First-principles data

| Compound | Space group | Case | Theory | Remark | Surface energy [J/m^2] |
|---|---|---|---|---|---|
| MnFe5Co2 | Cmm2, #35 | (0 1 0) slab, 3.9-Å-thick slab | DFT (r2SCAN) | doubtful | 2.34 |
| PdCuZnAl | P4mm, #99 | (1 1 0) slab, 10.7-Å-thick slab | DFT (r2SCAN) | - | 1.31 |
| In2GaP2As | Cm, #8 | (0 1 0) slab, 10.2-Å-thick slab | DFT (r2SCAN) | - | 0.68 |
| Ti3TaAl2C2 | P3m1, #156 | (11-20) slab, 4.6-Å-thick slab | DFT (PBEsol) | - | 2.79 |